First-principles data

We ran r2SCAN+U on MnFeZr₂O₅N [P31m] and found that its mean atomic volume is 11.9 Å³ per atom.
We ran HSE06 on Ba₂VWO₆ [Fm3̄m] and found that its magnetic moment per atom is 0.00 Bohr magnetons per atom.
When HfMnSi (201) [Pnma] is calculated with r2SCAN, the surface energy is 2.37 J/m^2.
When Ni₂ZrS₄ [P2/m] is calculated with r2SCAN+rVV10, the ΔE_f is -1.00 eV per atom.